Calculated properties

Formula, Case, Functional, Remark, Result
Si–H bond cleavage by H2O in the Si(GeH3)(OH)2–H cluster model of SiGe in aqueous solution, "alternative associative route rather than the lowest found, in neat water with 3 additional explicit waters", r2SCAN-D4/SMD//B3LYP-D4, this method missed its lab check, largest free energy barrier at 25 °C measured from the reactants or any preceding minimum 79.5 kJ/mol
aqueous-phase peracetic acid oxidation of the Ge-Si bond in a Ge(SiH3)(OH)2-SiH3 cluster representing SiGe, "with 3 more explicit water molecules and 1 mol dm⁻³ etchant, oxidation in more than one step, not the most favourable route found", LC-ωPBE-D3(BJ)/SMD//B3LYP-D4, this method missed its lab check; ωB97M-V's barriers for Ge and SiGe are far above those from measured etch rates, largest free energy barrier at 25 °C measured from the reactants or any preceding minimum 96.1 kJ/mol
"aqueous Si(OH)3-OSi(OSiH3)3 + F⁻ reaction (Si–O cleavage, SiO2 cluster model)", "extra explicit waters: 3, etchant: 1 M, mechanism: associative", PBE0-D3(BJ)/SMD//B3LYP-D4, this method missed its lab check, largest free energy barrier at 25 °C measured from the reactants or any preceding minimum 45.9 kJ/mol; lg(k/s⁻¹) per bond from Eyring theory at 25 °C and c(etchant) = 1 mol/L 4.7
aqueous cleavage of the Si-Si bond of Si(OSiH3)(SiH3)(OH)-SiH3 (a cluster model of silicon with oxygen) by water, "extra explicit H2O: 3, medium: pure water, mechanism: associative", r2SCAN-D4/SMD//B3LYP-D4, this method missed its lab check, largest free energy barrier at 25 °C measured from the reactants or any preceding minimum 77.5 kJ/mol; log10 of the Eyring rate constant per bond (s⁻¹) in pure water at 25 °C -0.8